Simulation summary

Cu-Sn compound Cu4Sn (I4/m), -0.8% biaxial strain in the (001) plane by mBEEF => volume per atom 13.3 Å³ per atom